Calculated properties

Formula & System & Method & Remark & Result \\
\hline
vacuum-separated HfO2 (011) slab containing 8 cation planes and constructed from the non-centrosymmetric orthorhombic structure (space group Pca2_1) & polar axis along c, 4 H2O adsorbed on each surface per 37 Å² cell & r²SCAN+rVV10 & not checked against measurements & ⟨dM–O⟩ for μ_3-O at the positive polar surface 2.08 angstrom; mean Bader charge of 3-coordinate oxygen at the positively polarised face -1.30 e; mean bond distance to the cation for 1-coordinate OH on the positively polarised face 2.11 angstrom; Bader charge averaged over OH species bonded to 1 cation at the surface with positive bound charge -0.70 e; average bond length of OH coordinated to 2 cations on the positively polarized surface 2.17 angstrom; ⟨q_Bader⟩ for OH coordinated by 2 cations on the positive polar face -0.71 e \\
vacuum-separated ZrO2 (110) slab containing 8 cation planes and constructed from the non-centrosymmetric orthorhombic structure (space group Pca2_1) & polar c axis, 3 O adsorbed as peroxide per 37 Å² cell on each surface & r²SCAN+rVV10 & not checked against measurements & mean cation–O bond length for 3-coordinate O at the surface 2.07 angstrom; Bader partial charge averaged over surface oxygen atoms bridging 3 cations -1.31 e; mean bond length of peroxide O bound to 1 cation (at the surface) 2.06 Å; mean Bader charge of peroxide O bound to 1 cation (at the surface) -0.52 e; mean bond length of peroxide O bound to 2 cations (at the surface) 2.21 Å; mean Bader charge of peroxide O bound to 2 cations (at the surface) -0.66 e \\
free-standing (100) slab of tetragonal (P42/nmc) Hf0.5Zr0.5O2 with 8 cation layers & hkl relative to a 3.6 Å × 3.6 Å × 5.2 Å cell, alternating Hf and Zr cation planes, each surface covered with 1 H2O per 37 Å² cell & r²SCAN+rVV10 & not checked against measurements; it may have no barrier to the lower form; sensitive to the arrangement of H; only metastable & mean cation–O bond length for 3-coordinate O on the lower-vacuum-level side 2.10 angstrom; average Bader charge of 3-fold cation-coordinated oxygen at the lower-vacuum-level surface -1.31 e; avg. bond length of OH bound to 1 cation (lower-E_vac face) 2.01 angstrom; average Bader charge of OH bonded to 1 cation on the surface with the lower vacuum level -0.68 e; avg. bond length of OH bound to 2 cations (lower-E_vac face) 2.22 angstrom; average Bader charge of OH bridging 2 cations on the termination with the lower vacuum level -0.71 e \\